Simulation summary

Task: estimate the SevenNet-0 (machine-learned potential) result for W2Ru7Pt (P3m1).
Answer: atomic volume 15 Å3/atom

Task: estimate the r²SCAN result for FeCoSi (No. 156) ((11-20) in-plane biaxial strain of -1%).
Answer: N(E) within ~0.2 eV of EF 0.227 states/eV per atom, near-EF spin polarization 97.65 % and largest single-site spin moment (m_max) 2.855 μ_B

Task: estimate the GGA-PBEsol result for ordered VTa0.5Nb0.5O4 (No. 30) (under 12 GPa pressure).
Answer: N(E) within ~0.4 eV of EF 0.354 states/eV per atom and near-EF spin polarization 49.94 %

Task: estimate the GGA-PBEsol result for ordered Zn0.25Hg0.75S0.5Se0.5 (No. 42).
Answer: atomic volume 25 Å3/atom

Task: estimate the MACE-MPA-0 (machine-learned potential) result for In5Ga2SbN8 (No. 156).
Answer: elastic constant C44 5.09 GPa and Poisson's ratio from the Hill-averaged bulk and shear moduli 0.419

Q: What does vdW-DF-cx give for Pb2GeO4 (No. 139) (under 16 GPa pressure)?
A: The conduction-band effective mass is 0.26 m₀.

Q: What does HSE give for NaBaAs (No. 189)?
A: The conduction-band effective mass is 0.18 m₀.

Q: What does GGA-PBEsol give for ZrPd (No. 129) (remark: without LO-TO splitting)?
A: The top zone-centre optical mode is 212 1/cm.

Q: What does r²SCAN give for KCdBiBr6 (P312)?
A: The elastic constant C33 is 13.00 GPa, the elastic constant C44 is 5.98 GPa, the Poisson's ratio from the Hill-averaged bulk and shear moduli is 0.328, the longitudinal sound speed in the polycrystalline material is 2.255 km s⁻¹, the transverse elastic wave velocity in the polycrystal is 1.141 km s⁻¹ and the Debye temperature from elastic constants is 114.9 K.

Q: What does r2SCAN+rVV10 give for VSn2TaTe7Se (Pm)?
A: The atomic volume is 29 Å3/atom.

Q: What does HISS give for Nb2CSb MAX phase (P63/mmc)?
A: The N(E) within ~0.2 eV of EF is 0.362 states/eV per atom.

Task: estimate the r²SCAN result for SrCaMgPAs (No. 36) ((100) in-plane biaxial strain of +2.4%).
Answer: harmonic mean of the directional hole effective masses 0.482 m₀, E(ε) − E(0) 7.800 meV per atom and average of the two in-plane principal stresses (tension taken as positive) 2.022 GPa

Q: What does PET-OMat-S (machine-learned potential) give for InGa6P3Sb4 (No. 160)?
A: The compression modulus is 50 GPa.

Q: What does r²SCAN give for Li3Hg2In3Se8 (No. 81)?
A: The theoretical density is 5.357 g cm⁻³, the mean NN distance is 2.577 Å, the unit cell dimension a is 6.047 Å, the lattice parameter c is 11.85 Å and the ⟨dNN⟩ (Li site, 4-fold coordination) is 2.555 Å.

Task: estimate the LDA result for PtNi3Ge2Si2 (No. 6).
Answer: N(E) within ~0.2 eV of EF 0.314 states/eV per atom

Task: estimate the r2SCAN+rVV10 result for ZrCrNi4Te6 (No. 6) (in the ZrTiNi4Te6 lattice) (remark: doubtful).
Answer: N(E) within ~0.4 eV of EF 0.694 states/eV per atom, near-EF spin polarization 22.50 % and largest single-site spin moment (m_max) 3.198 μ_B

Q: What does r²SCAN give for TiPdAu (No. 107) (-2% uniaxial deformation along [110])?
A: The N(E) within ~0.2 eV of EF is 0.451 states/eV per atom, the Fermi velocity averaged over the Fermi surface is 4.170 10⁵ m/s, the E(ε) − E(0) is 5.202 meV per atom and the uniaxial stress σ (positive in tension) is -5.017 GPa.

Task: estimate the HSE result for WTiSn2Te8 (C2/m) (remark: doubtful: it includes the strain energy of another functional's geometry).
Answer: ΔHf -0.2 eV per atom

Q: What does GGA-PBEsol give for ordered Na2CuP0.5Sb0.5 (No. 38)?
A: The ΔHf is -0.3 eV per atom.

Q: What does r²SCAN give for RuInO4 (No. 14) (+3% equibiaxial strain in (001), other strain components zero)?
A: The near-EF spin polarization is 55.72 %, the largest single-site spin moment (m_max) is 2.011 μ_B, the E(ε) − E(0) is 23.33 meV per atom and the average of the two in-plane principal stresses (tension taken as positive) is 10.41 GPa.

Q: What does rVV10 give for V5WFe4 (No. 123)?
A: The atomic volume is 13 Å3/atom.

Task: estimate the PET-OMAD-S (machine-learned potential) result for vacancy-ordered double perovskite Rb2SeBr6 (under 4 GPa pressure).
Answer: atomic volume 27 Å3/atom

Q: What does GGA-PBEsol give for LaIrPdSb2 (No. 129) (-3% uniaxial deformation along [001])?
A: The atomic volume is 22 Å3/atom.

Task: estimate the r²SCAN result for In2HfBr2I4 (No. 12) ((100) in-plane biaxial strain of +3%).
Answer: conduction-band effective mass 1.11 m₀

Task: estimate the GGA-PBEsol result for FeS (No. 187) (under 12 GPa pressure) (remark: not the ground state).
Answer: relative volume variation -7.891 %

Q: What does Stillinger-Weber (force field) give for Hg5ZnS4TeSe (No. 6)?
A: The atomic volume is 26 Å3/atom.

Q: What does rVV10 give for NbHf2Te3SSe2 (No. 8)?
A: The calculated Eg is 0.0 eV.

Q: What does HSE03 give for NaOH (R3m)?
A: The calculated direct band gap is 5.023 eV.

Q: What does SevenNet-0 (machine-learned potential) give for NiZrO3 (No. 148)?
A: The compression modulus is 136 GPa.

Task: estimate the HSE result for Ta3O8 (No. 51).
Answer: calculated Eg 0.0 eV

Task: estimate the HSE result for Ir3Fe3Cu2 (No. 65).
Answer: magnetization M 1.6 μ_B/atom

Q: What does optB88-vdW give for Sb8Se9 (No. 166)?
A: The calculated Eg is 0.0 eV.